{"compound": "orthorhombic Co7Zn4Si", "space_group": "Immm", "method": "DFT-r2SCAN", "magnetic moment [μB/atom]": 0.00}
{"compound": "monoclinic LiTiTa3N5", "space_group": "C2", "method": "DFT-r2SCAN", "magnetic moment [μB/atom]": 0.00}
{"compound": "monoclinic LiPrO2", "space_group": "P21/c", "method": "r2SCAN+rVV10", "remark": "4f moments left out", "magnetic moment [μB/atom]": 0.00}
{"compound": "rhombohedral Fe3Co4Al", "space_group": "R-3m", "method": "DFT-r2SCAN", "magnetic moment [μB/atom]": 1.87}
{"compound": "trigonal Li3Ag14GaBr18", "space_group": "P31m", "method": "r2SCAN+D4", "magnetic moment [μB/atom]": 0.00}
{"compound": "SrCaCuSF3", "space_group": "P4/nmm", "method": "DFT-r2SCAN", "magnetic moment [μB/atom]": 0.00}
{"compound": "monoclinic Sn3Ta5O15", "space_group": "Pc", "method": "DFT-r2SCAN", "magnetic moment [μB/atom]": 0.00}
{"compound": "hexagonal Sc2Hf3B2C4", "space_group": "P63/mmc", "method": "DFT-r2SCAN", "magnetic moment [μB/atom]": 0.00}
{"compound": "RbLaTa2O7", "space_group": "P4/mmm", "method": "r2SCANh", "magnetic moment [μB/atom]": 0.00}
{"compound": "tetragonal Zn2Fe7O12", "space_group": "I41/amd", "method": "r2SCAN+U", "magnetic moment [μB/atom]": 1.24}
{"compound": "orthorhombic Ta3Fe4AlSb2", "space_group": "Imm2", "method": "DFT-r2SCAN", "magnetic moment [μB/atom]": 0.00}
{"compound": "CaMg3Rh7P6", "space_group": "R-3m", "method": "DFT-r2SCAN", "magnetic moment [μB/atom]": 0.00}
{"compound": "monoclinic InHf2S4", "space_group": "P2/m", "method": "r2SCAN+rVV10", "magnetic moment [μB/atom]": 0.00}
{"compound": "rhombohedral Hf3N2", "space_group": "R3m", "method": "DFT-r2SCAN", "magnetic moment [μB/atom]": 0.00}
{"compound": "cubic Sr8Fe7WO24", "space_group": "Pm-3m", "method": "r2SCAN+U", "magnetic moment [μB/atom]": 0.75}
{"compound": "RePt2", "space_group": "Immm", "method": "DFT-r2SCAN", "magnetic moment [μB/atom]": 0.00}